formula & symmetry & case & method & mean outward shift of the defect site's first shell of neighbours [Å] & largest shift of a host atom [Å] \\
\hline
As1 Co1 Hf1 & Pnma & neutral Co vacancy, 24-site supercell & DFT (r2SCAN) & -0.009 & 0.114 \\
Pt3 S3 Se7 Sn2 & P3m1 & neutral S-on-Se antisite defect (site 3 of 7), 45-site supercell & r²SCAN+rVV10 & -0.041 & 0.043 \\